| Crystal | Symmetry | Case | Theory | Remark | Result |
|---|---|---|---|---|---|
| oxygen vacancy in amorphous indium–gallium–zinc oxide (In:Ga:Zn atomic ratio 5:1:3) | - | - | HSE06 | a learned potential made the glass; not checked against measurements; the RPA puts such levels lower in energy; leaves out sites that trap nothing; some of its traps are shallow in r2SCAN, and may ionise in a larger cell | standard deviation over sites of the transition level (+2/0) 0.22 eV; standard deviation over sites of the transition level (+2/0, after any downhill hop at each charge) 0.25 eV; standard deviation over sites of the transition level (+2/0, with both charges kept at one site) 0.23 eV |
| N at a subsurface interstitial site of Mo(110) | - | N areal density 1.8 nm⁻², energetically preferred site in the top 2.15 Å of the solid | BEEF-vdW on rescaled rev-vdW-DF2 geometries | the same calculation in rev-vdW-DF2 missed its lab check on pure metals | absorption energy (N taken from gaseous NH3 minus 3/2 H2, negative if exothermic) 0.98 eV; energy relative to N on the surface 1.83 eV |
| gaseous (2,4-dimethylpentadienyl)(ethylcyclopentadienyl)ruthenium (Ru(EtCp)(dmpd)) | - | C atom (bonded to 3 H and C; C-C 1.50 Å; one of 2 alike), isolated, in vacuum | r²SCAN on r²SCAN+rVV10 geometries | - | Bader charge of C (ground state) 0.14 e; Bader charge of C (with the core hole, counting its charge) -1.10 e |
| dissociative electron attachment to gas-phase ZrCl2(NH2) forming NH2⁻ and ZrCl2 | - | - | CCSD(T)//ωB97X-D3(BJ) | not checked against measurements | thermochemical threshold energy at 0 K 3.88 eV |
| the gas-phase dissociative ionization e⁻ + SiMe2(OMe) → SiMe(OMe)⁺ + CH3 + 2 e⁻ | - | - | ωB97M-V//ωB97X-D3(BJ) | not checked against measurements | thermochemical threshold energy at 0 K 10.00 eV |
| amorphous SiO2 with 4.1 OH/nm² | - | reaction O-[C3H9Si]* + HfCpCl3 → O-Hf(C5H5)Cl2* + [C3H9Si]Cl (HfCpCl3 = trichloro(cyclopentadienyl)hafnium) at a full inhibitor layer of (dimethylamino)trimethylsilane (bound by SiMe3(NMe2) + H* → SiC3H9* + C2H7N; 2.8 per nm²), 1.45 nm² supercell | r²SCAN+rVV10 | not checked against measurements; one patch of a glass that a learned potential made; the slab has a lower form | transition-state energy (relative to the separated reactants) 1.43 eV; activation barrier (from the adsorbed state) 2.00 eV; reaction energy (from the separated reactants to the adsorbed products) 0.15 eV; reaction energy (from the separated reactants to the separated products) 0.25 eV |
| vacancy-compensated Be-doped Pca2₁ ZrO2, Be on 9.38% of cation sites and vacancies on 4.69% of O sites | - | fully relaxed, single Zr29Be3O61 SQS | HSE06 | not checked against measurements; a more distorted form of the stress-free polar phase is lower | lattice constant a 5.244 Å; lattice constant b 5.067 Å; lattice constant c 5.082 Å |
| amorphous In-Zn oxide (In:Zn = 5:1) | - | O atom (neighbours In at 2.02 Å (which has 5 O), In at 2.09 Å (5 O), In at 2.10 Å (3 O); 2.88 Å from the defect) at an O vacancy (charge 0; the missing O was bonded to 1 In and 2 Zn; nearest metals In at 1.7 Å, Zn at 1.7 Å, Zn at 2.6 Å, In at 3.5 Å and In at 3.6 Å) | LAK ΔSCF on r²SCAN geometries | not checked against measurements; a learned potential made the glass | core-level O 1s binding-energy shift (relative to its element's mean in the defect-free film) 0.05 eV |
| (2×2)-O/Ru(0001) (0.25 ML, hcp hollow) | - | Cl atom (bonded to Ta, and to Ru of the surface; one of 2 alike) of intact adsorbed TaCl5, coverage = 0.99/nm2 | r²SCAN ΔSCF on r²SCAN+rVV10 geometries | its lab check passed, but had no case like this | core-level Cl 2p3/2 binding energy (from the Fermi level, calibrated to one measured line) 198.80 eV |
| InGaZnO4 (amorphous, low density, 4.75 g/cm³) | - | H atom (neighbours Zn at 1.71 Å (which has 4 O), In at 1.81 Å (4 O); nearest O at 2.57 and 2.68 Å) at interstitial H (charge -1; as H on metal; nearest metals Zn at 1.7 Å, In at 1.8 Å, Zn at 2.9 Å, In at 3.2 Å and Ga at 3.3 Å) | r²SCAN | such values missed their lab check, which had only other elements; a learned potential made the glass; usually not the lowest form at this charge | quadrupole coupling C_Q of ²H 0.061 MHz; field-gradient asymmetry η 0.36 |
| H2S adsorbed on bare WC(0001), ending in W | - | coverage 1.14 per nm², intact | r²SCAN+rVV10 | at best metastable, as a reacted form is lower in r2SCAN+rVV10 | deformation energy of the surface 0.08 eV; deformation energy of the adsorbate 0.03 eV; interaction energy of the deformed adsorbate and surface -1.39 eV; nonlocal dispersion term of the adsorption energy -0.26 eV; zero-point energy change on adsorption 0.10 eV; highest harmonic wavenumber of the adsorbate 2388 cm-1 |
| CdS | No. 216 | γ-line for a rigid shift of 1/2[1-10] on the (111) plane, slip between the widely spaced atomic planes (shuffle) | HSE06 on r²SCAN geometries | not checked against measurements | unstable stacking fault energy (relaxed only along the normal) 597 mJ/m² |
| monoclinic ZrO2 | P21/c | vacancy of O next to interstitial H, charge -2, spin 1/2, on the O site with 4 Zr at a mean 2.21 Å, about C1 symmetry, nucleus: O with 4 Zr at 2.13 to 2.29 Å, 2.29 Å from the atom with the most spin | r²SCAN on HSE06 geometries | - | quadrupole coupling eQVzz/h of ¹⁷O -0.58 MHz; net spin on the atom (in its Voronoi cell) 0.039 electrons |
| zincite (ZnO) | - | Na-for-Zn substitution, BTE-RTA, T = 300 K, q = -1, n_def = 1e20 cm⁻³, carrier-phonon scattering not included | PBEsol (partly with r²SCAN force constants) + T-matrix and Boltzmann transport | the same calculation in r2SCAN missed its lab check on dopants that give free carriers; the defect's scattering is probably a little low | phonon frequency (below which 50% of the heat is carried) 1.9 THz; phonon mean free path (below which 50% of the heat is carried) 130 nm |
| isolated neutral Ga–Hg atom pair | - | lowest state found, impact parameter b = 0, vs. E_cm | scalar-relativistic CCSD(T) | not checked against measurements | distance of closest approach (at 1 eV) 2.161 Å; distance of closest approach (at 3 eV) 1.949 Å; distance of closest approach (at 10 eV) 1.685 Å; distance of closest approach (at 30 eV) 1.434 Å; distance of closest approach (at 100 eV) 1.162 Å; distance of closest approach (at 300 eV) 0.919 Å |
| bare W(110) substrate | - | ordered monolayer of the thiol C12H23F3S (R-SH → RS* + ½ H2, R = 12,12,12-trifluorododecyl), 4.72 × 10¹⁴ molecules/cm², 1 per cell | optB88-vdW on rev-vdW-DF2 geometries | this kind of calculation missed its lab check; such changes were mostly too negative; noisy by about 0.05 eV | change in work function on coating -0.75 eV |